{"formula": "ordered Ta0.4Nb0.6N", "sg": "No. 187", "case": "V(N)^0 (site 3 of 3), cell size N_atoms = 40", "xc": "r2SCAN+D3(BJ)-ATM", "electronic DOS in a window of about ±0.4 eV centered on the Fermi energy [states/eV per atom]": 0.170}